Simulation summary

| compound | case | functional | remark | result |
|---|---|---|---|---|
| aqueous conversion of [Fe(OH)3(H2O)3] (distorted octahedral, sextet) to [Fe(OH)3(H2O)2] (trigonal bipyramidal, sextet) | balanced by liquid water | LC-ωPBE-D3(BJ)/SMD//B3LYP-D4 with no outer waters | not checked against measurements | standard Gibbs energy difference (products − reactants) at 25 °C -18.0 kJ mol⁻¹ |
| adsorbate-free IrO₂(110) | etch step Cl2(g) → 2 Cl (each on 1 Ir) (Cl2 breaking its Cl-Cl bond), 1.20 nm² cell | rev-vdW-DF2//r2SCAN+rVV10 | not checked against measurements; the saddle may be that of another motion | intrinsic barrier from the adsorbed state 0.04 eV; transition-state energy relative to the separated reactants -1.43 eV |
| an isolated pair of neutral Si and Sc atoms | lowest electronic state found, relative to the separate atoms | scalar-relativistic PBE0 | not checked against measurements | pair interaction energy at an interatomic distance of 0.45 Å 908.7 eV; pair interaction energy at an interatomic distance of 0.5 Å 675.3 eV; pair interaction energy at an interatomic distance of 0.6 Å 403.2 eV; pair interaction energy at an interatomic distance of 0.7 Å 262.6 eV; pair interaction energy at an interatomic distance of 0.8 Å 177.9 eV; pair interaction energy at an interatomic distance of 0.9 Å 117.4 eV |
| o-phase Hf₀.₅Zr₀.₅O₂ with W(001) top and bottom electrodes and 6.0 added O per nm² | O atom (bonded to 1 Al at 1.82 Å, 1 W at 2.13 Å and 1 Zr at 2.18 Å; bonded to the added Al; 2.0 Å into the orthorhombic Hf0.5Zr0.5O2 from the electrode's outer plane that the polarization points towards) at Al on Zr's site (3.1 Å into the orthorhombic Hf0.5Zr0.5O2 from the electrode's outer plane that the polarization points towards) in a stack | r²SCAN | one small model of the interface; the stack has a lower, rebuilt form | ground-state Bader charge of O -1.43 e; number of extra electrons on the core-ionised atom in bands within approximately 1 eV of the Fermi level -0.02 |